DFT results

| Compound | System | Method | Remark | Core-level C 1s binding energy (from the vacuum level of the adsorbate-free surface, calibrated to one measured line) [eV] |
|---|---|---|---|---|
| α-quartz SiO2(0001) surface at a geminal hydroxyl coverage of 9.7 nm⁻² | C atom (in C12H31N4W; bonded to 3 H and N; C-N 1.47 Å; one of 2 alike) of reacted W(NtBu)2(NMe2)2 (turned into C12H31N4W (with H from the slab, on O)), surface concentration Γ = 0.70 nm⁻² | HSE06 ΔSCF on r2SCAN+rVV10 geometries | its lab check passed, but had no case like this; other products may be lower | 291.21 |
| hydroxylated monoclinic HfO2(-111), with 2.3 terminal OH and 2.3 bridging OH per nm² | C atom (in C4H12HfN2; bonded to 3 H and N; one of 4 alike) of the adsorbed product of the step O-H* + O-Hf(NMe2)3* → (O)2Hf(NMe2)2* + HNMe2 (earlier: Hf(NMe2)4 binds at O-H and loses NMe2 as HNMe2), coverage 0.76 per nm² | r2SCAN ΔSCF on r2SCAN+rVV10 geometries | its lab check passed, but had no case like this; the product may have lower forms | 290.46 |